First-principles data

Q: What does HSE give for Hf on the Nb site in orthorhombic Ti3NbGe8 [C222] (site fraction 1/4)?
A: The substitution energy E_sub is -0.09 eV.

Task: estimate the SG4 result for Bi on the Te site (site 5 of 10) in monoclinic Ta4WTe10 [Cm] (site fraction 1/30) (remark: doubtful: it includes the strain energy of another functional's geometry).
Answer: substitution energy E_sub 1.34 eV

Task: estimate the WC result for Al on the Zn site (site 4 of 5) in monoclinic MgZn5S3Se3 [Cm] (site fraction 1/15) (remark: doubtful: it includes the strain energy of another functional's geometry).
Answer: substitution energy E_sub 0.98 eV

Q: What does r²SCAN give for Pt substituting for Co in CoAl11 [P-3m1] (1 in 4) (remark: doubtful)?
A: The substitution energy E_sub is -1.34 eV.

Task: estimate the MS1 result for Mo on the Pd site in Cu3Au-type Pd3Sn (site fraction 1/24) (remark: doubtful: it includes the strain energy of another functional's geometry).
Answer: substitution energy E_sub 1.96 eV

Task: estimate the HSE result for Si on the As site (next to 1 Al and 3 Ga) in trigonal Ga2Al4N3As3 [P3m1] (site fraction 1/9) (remark: doubtful: it includes the strain energy of another functional's geometry).
Answer: substitution energy E_sub 1.12 eV

Q: What does r²SCAN give for Cd substituting for Zn (next to 2 Pt and 1 Zn) in Y2PtZn3 [Pmm2] (1 in 24)?
A: The substitution energy E_sub is 0.56 eV.

Q: What does OFR2 give for As on the Ge site (9-fold site) in orthorhombic Sc3Ni4Ge4 [Immm] (site fraction 1/12) (remark: doubtful: it includes the strain energy of another functional's geometry)?
A: The substitution energy E_sub is -0.71 eV.

Task: estimate the PET-OMat-S (machine-learned potential) result for Mn on the Ta site in Ta2GaC MAX phase [P6_3/mmc] (site fraction 1/16).
Answer: substitution energy E_sub 1.19 eV

Q: What does HSE give for As substituting for S in K2Na2SSe [P4mm] (1 in 4) (remark: doubtful: it includes the strain energy of another functional's geometry)?
A: The substitution energy E_sub is 3.10 eV.

Q: What does optB88-vdW give for Pt on the Cu site in tetragonal La2Ni3CuAs4 [P-4m2] (site fraction 1/4) (remark: doubtful: it includes the strain energy of another functional's geometry)?
A: The substitution energy E_sub is -0.39 eV.

Q: What does r²SCAN give for Ga on the Ge site in tetragonal SrCd2Ge2 [I4/mmm] (site fraction 1/10)?
A: The substitution energy E_sub is -0.39 eV.

Q: What does MS0 give for Pb substituting for In (3-fold site) in In2S [R-3m] (1 in 16) (remark: doubtful: it includes the strain energy of another functional's geometry)?
A: The substitution energy E_sub is 0.45 eV.

Q: What does r²SCAN give for Cr on the Ga site (site 2 of 2) in monoclinic Ga2Se3 (site fraction 1/12)?
A: The substitution energy E_sub is 0.94 eV.

Q: What does HSE06+D3(BJ) give for Zr on the Ta site in rhombohedral Ta2CSb2 [R-3m] (site fraction 1/14)?
A: The substitution energy E_sub is -0.95 eV.

Q: What does r²SCAN+SOC give for Hf substituting for Y in YCo2AlC [Cmcm] (1 in 6)?
A: The substitution energy E_sub is 0.37 eV.

Q: What does vdW-DF-C09 give for Zn on the Nb site in 1T-NbS2 (site fraction 1/9) (remark: doubtful: it includes the strain energy of another functional's geometry)?
A: The substitution energy E_sub is 2.83 eV.

Task: estimate the vdW-DF-cx result for Lu on the In site (site 1 of 3) in hexagonal Pt3In2 [P6_3/mmc] (site fraction 1/16) (remark: doubtful: it includes the strain energy of another functional's geometry).
Answer: substitution energy E_sub -1.70 eV

Task: estimate the GGA-PBEsol result for Au on the Fe site in cubic WFe4Zn [F-43m] (site fraction 1/16).
Answer: substitution energy E_sub 1.58 eV

Task: estimate the PET-OMat-S+D3(BJ) (machine-learned potential) result for W on the In site in chalcopyrite AgInSe2 [I-42d] (site fraction 1/8).
Answer: substitution energy E_sub 3.01 eV

Task: estimate the GGA-PBEsol result for F substituting for O in CaCuO2 [P4/mmm] (1 in 16).
Answer: substitution energy E_sub -1.21 eV

Task: estimate the GGA-PBEsol result for Cl substituting for Te in Cu2ZnGeTe4 [I-4] (1 in 16).
Answer: substitution energy E_sub -0.30 eV

Task: estimate the DFT-LDA result for Si substituting for P (site 2 of 5) in In5AlP5Sb [P3m1] (1 in 15) (remark: doubtful: it includes the strain energy of another functional's geometry).
Answer: substitution energy E_sub 1.51 eV

Task: estimate the r²SCAN result for Al on the Si site in monoclinic Ta2RuSi2 [C2/m] (site fraction 1/12).
Answer: substitution energy E_sub 0.80 eV

Task: estimate the r²SCAN+D3(BJ) result for As on the S site in triclinic InHS [P-1] (site fraction 1/8).
Answer: substitution energy E_sub 2.18 eV

Task: estimate the SOGGA11 result for Pb on the Sb site in tetragonal Au7AgIn2Sb2 [I4/mmm] (site fraction 1/4).
Answer: substitution energy E_sub 0.06 eV

Q: What does GGA-PBEsol give for Au on the Ni site in tetragonal PtPd4Ni4 [I4/mmm] (site fraction 1/12)?
A: The substitution energy E_sub is 0.23 eV.

Q: What does PET-OMAD-S (machine-learned potential) give for Br on the S site in a sheet of TaS2 (site fraction 1/24)?
A: The substitution energy E_sub is 0.05 eV.

Q: What does TM give for Pt substituting for Cu in SrCu2O4 [I41/a] (1 in 8) (remark: doubtful: it includes the strain energy of another functional's geometry)?
A: The substitution energy E_sub is 0.20 eV.

Task: estimate the rVV10 result for As on the Te site (site 3 of 4) in monoclinic Mo3VS4Te4 [Pm] (site fraction 1/8).
Answer: substitution energy E_sub 0.33 eV

Q: What does r²SCAN give for Co substituting for Ni (site 2 of 3) in Y2Ni4ZnAs3 [C222] (1 in 12)?
A: The substitution energy E_sub is 0.33 eV.

Task: estimate the GGA-PBEsol result for As on the Si site (site 3 of 3) in 5H-CaAlSi [P-6m2] (site fraction 1/20) (remark: doubtful).
Answer: substitution energy E_sub -0.50 eV